DFT results

We ran r²SCAN on an O atom (bonded to 3 Ga; 3.10 Å from the defect) at an O vacancy (charge 0; the missing O was bonded to 3 Ga; nearest metals Ga at 1.5 Å, Ga at 1.6 Å, Ga at 2.4 Å, In at 3.4 Å and Ga at 3.4 Å) in amorphous In-Ga oxide (In:Ga = 1:1) (remark: not checked against measurements; a learned potential made the glass; with the core hole its sign may differ) and found that its initial-state O 1s binding-energy shift (relative to its element's mean in the defect-free film) is 0.33 eV and its initial-state O 1s binding-energy shift (relative to the same atom without the defect) is -0.17 eV.

We ran r²SCAN on an O atom (bonded to 1 In, 1 Ga and 2 Zn; 3.63 Å from the defect) at interstitial H (charge -1; as a hydroxyl; nearest metals Zn at 2.4 Å, Ga at 2.6 Å, Zn at 2.6 Å, Ga at 2.7 Å and Zn at 2.8 Å) in amorphous multicomponent oxide with In, Ga and Zn cations in a mole ratio of 1:1:4 (remark: not checked against measurements; a learned potential made the glass; the structure isn't a minimum in HSE06; it may ionize in a larger cell; metals trap two of the electrons, and in HSE06 such forms are almost never as stable as charge +1; includes a lasting rearrangement of the glass; without the cell's charged background, about 0.2 eV higher per unit of positive charge; with the core hole its sign may differ) and found that its initial-state O 1s binding-energy shift (relative to its element's mean in the defect-free film) is 0.44 eV and its initial-state O 1s binding-energy shift (relative to the same atom without the defect) is -0.05 eV.

We ran r²SCAN on an O atom (bonded to 2 In and 2 Ga; 3.30 Å from the defect) at interstitial H (charge -1; as a hydroxyl; nearest metals Zn at 2.4 Å, In at 2.5 Å, In at 2.5 Å, Ga at 2.7 Å and Ga at 2.7 Å) in amorphous In-Ga-Zn oxide (In:Ga:Zn = 2:3:1) (remark: not checked against measurements; a learned potential made the glass; metals trap two of the electrons, and in HSE06 such forms are almost never as stable as charge +1; without the cell's charged background, about 0.2 eV higher per unit of positive charge; with the core hole its sign may differ) and found that its initial-state O 1s binding-energy shift (relative to its element's mean in the defect-free film) is 0.01 eV and its initial-state O 1s binding-energy shift (relative to the same atom without the defect) is 0.48 eV.

We ran r²SCAN on an O atom (bonded to 4 In; 2.81 Å from the defect) at interstitial H (charge -1; as a hydroxyl; nearest metals Zn at 2.4 Å, In at 2.6 Å, In at 2.7 Å, Zn at 2.8 Å and In at 2.9 Å) in amorphous In-Zn oxide (In:Zn = 2:1) (remark: not checked against measurements; a learned potential made the glass; it may ionize in a larger cell; metals trap two of the electrons, and in HSE06 such forms are almost never as stable as charge +1; includes a lasting rearrangement of the glass; without the cell's charged background, about 0.2 eV higher per unit of positive charge; with the core hole its sign may differ) and found that its initial-state O 1s binding-energy shift (relative to its element's mean in the defect-free film) is 0.13 eV and its initial-state O 1s binding-energy shift (relative to the same atom without the defect) is 0.15 eV.

We ran r²SCAN on an O atom (bonded to 1 In, 1 Ga and 1 Zn; 3.12 Å from the defect) at an O vacancy holding one H (charge -1; as H on metal; the missing O was bonded to 2 In and 1 Ga; nearest metals Zn at 1.6 Å, Ga at 1.7 Å, In at 2.3 Å, In at 2.5 Å and In at 3.7 Å) in amorphous multicomponent oxide with In, Ga and Zn cations in a mole ratio of 1:2:1 (remark: not checked against measurements; a learned potential made the glass; metals trap two of the electrons, and in HSE06 such forms are almost never as stable as charge +1; without the cell's charged background, about 0.2 eV higher per unit of positive charge; with the core hole its sign may differ) and found that its initial-state O 1s binding-energy shift (relative to its element's mean in the defect-free film) is -0.30 eV and its initial-state O 1s binding-energy shift (relative to the same atom without the defect) is 0.03 eV.

We ran r²SCAN on an O atom (bonded to 3 Ga; 2.40 Å from the defect) at an O vacancy (charge 0; the missing O was bonded to 4 Ga; nearest metals Ga at 1.2 Å, Ga at 1.7 Å, Ga at 2.2 Å, Ga at 2.5 Å and Ga at 3.5 Å) in non-crystalline Ga2O3 (remark: not checked against measurements; a learned potential made the glass; with the core hole its sign may differ) and found that its initial-state O 1s binding-energy shift (relative to its element's mean in the defect-free film) is -0.38 eV and its initial-state O 1s binding-energy shift (relative to the same atom without the defect) is 0.09 eV.

We ran r²SCAN on an O atom (bonded to 1 In and 3 Zn; 3.13 Å from the defect) at an O vacancy with one H 2.2 Å away (charge -1; as H on metal; the missing O was bonded to 4 Zn; the metals nearest to the vacant site are Zn at 1.6 Å, Zn at 1.6 Å, Zn at 1.9 Å, Zn at 2.3 Å and Zn at 3.4 Å) in In-Zn-O in the amorphous phase (In:Zn at. ratio 1:5) (remark: not checked against measurements; a learned potential made the glass; it may ionize in a larger cell; metals trap two of the electrons, and in HSE06 such forms are almost never as stable as charge +1; without the cell's charged background, about 0.2 eV higher per unit of positive charge; with the core hole its sign may differ) and found that its initial-state O 1s binding-energy shift (relative to its element's mean in the defect-free film) is -0.07 eV and its initial-state O 1s binding-energy shift (relative to the same atom without the defect) is -0.12 eV.

When an O atom (bonded to 3 Ga; 3.81 Å from the defect) at an O vacancy (charge 0; the missing O was bonded to 2 Ga and 1 Zn; nearest metals Zn at 1.5 Å, Ga at 1.9 Å, Ga at 2.4 Å, Ga at 2.9 Å and Zn at 3.2 Å) in Ga-Zn-O in the amorphous phase (Ga:Zn at. ratio 1:2) is calculated with r²SCAN (remark: not checked against measurements; a learned potential made the glass; includes a lasting rearrangement of the glass; with the core hole its sign may differ), the initial-state O 1s binding-energy shift (relative to its element's mean in the defect-free film) is 0.70 eV and the initial-state O 1s binding-energy shift (relative to the same atom without the defect) is 0.27 eV.

We ran r²SCAN on an O atom (bonded to 2 Ga and 1 Zn; 2.85 Å from the defect) at an O vacancy (charge 0; the missing O was bonded to 2 Ga and 1 Zn; nearest metals Ga at 1.4 Å, Ga at 1.6 Å, Zn at 2.4 Å, Ga at 3.1 Å and Ga at 3.3 Å) in Ga-Zn-O in the amorphous phase (Ga:Zn at. ratio 2:1) (remark: not checked against measurements; a learned potential made the glass; with the core hole its sign may differ) and found that its initial-state O 1s binding-energy shift (relative to its element's mean in the defect-free film) is -0.31 eV and its initial-state O 1s binding-energy shift (relative to the same atom without the defect) is -0.32 eV.

We ran r²SCAN on an O atom (neighbours Ga at 1.86 Å (which has 4 O), Zn at 1.92 Å (4 O), In at 2.09 Å (6 O); 2.47 Å from the defect) at an O vacancy holding two H (charge 0; as two H on metals; the missing O was bonded to 1 In and 2 Ga; nearest metals Ga at 2.0 Å, Ga at 2.2 Å, In at 2.7 Å, In at 3.4 Å and In at 3.6 Å) in amorphous multicomponent oxide with In, Ga and Zn cations in a mole ratio of 3:1:1 (remark: not checked against measurements; a learned potential made the glass; with the core hole its sign may differ) and found that its initial-state O 1s binding-energy shift (relative to its element's mean in the defect-free film) is -0.33 eV and its initial-state O 1s binding-energy shift (relative to the same atom without the defect) is 0.65 eV.

We ran r²SCAN on an O atom (bonded to 3 In; 3.94 Å from the defect) at an O vacancy (charge +2; the missing O was bonded to 2 In and 1 Ga; nearest metals Ga at 2.3 Å, In at 2.5 Å, In at 2.5 Å, Ga at 2.6 Å and In at 2.9 Å) in In-Ga-O in the amorphous phase (In:Ga at. ratio 3:1) (remark: not checked against measurements; a learned potential made the glass; without the cell's charged background, about 0.2 eV higher per unit of positive charge; with the core hole its sign may differ) and found that its initial-state O 1s binding-energy shift (relative to its element's mean in the defect-free film) is -0.10 eV and its initial-state O 1s binding-energy shift (relative to the same atom without the defect) is 0.01 eV.

We ran r²SCAN on an O atom (bonded to 3 Ga; 2.62 Å from the defect) at an O vacancy holding one H (charge -1; as H on metal; the missing O was bonded to 1 In and 2 Ga; nearest metals In at 1.8 Å, Ga at 2.0 Å, Ga at 2.2 Å, Ga at 3.3 Å and Ga at 3.5 Å) in In-Ga-O in the amorphous phase (In:Ga at. ratio 1:5) (remark: not checked against measurements; a learned potential made the glass; metals trap two of the electrons, and in HSE06 such forms are almost never as stable as charge +1; without the cell's charged background, about 0.2 eV higher per unit of positive charge; with the core hole its sign may differ) and found that its initial-state O 1s binding-energy shift (relative to its element's mean in the defect-free film) is -0.16 eV and its initial-state O 1s binding-energy shift (relative to the same atom without the defect) is -0.17 eV.